Formula  Symmetry  Method  Result
orthorhombic CrAl7  #65  r²SCAN  atomic volume 15.5 A^3/atom
CdIn4P4Se  R3m  r2SCAN+rVV10  κL along a at 300 K (BTE, r2SCAN) 14.85 W/mK; BTE-calculated b-direction phonon thermal conductivity κph at 300 K in r2SCAN 14.85 W/mK; r2SCAN BTE lattice thermal conductivity along c at 300 K 7.95 W/mK; mean free path above which phonons carry half of the heat at 300 K (Boltzmann transport, r²SCAN) 98.8 nm; direction-averaged phonon thermal conductivity of the isotopically pure crystal at 300 K from the Boltzmann transport equation with r2SCAN 12.70 W/mK; 4ph scattering rate Γ_4ph normalised by the total rate for heat-carrying modes at 300 K (BTE with r2SCAN force constants) 23.6 %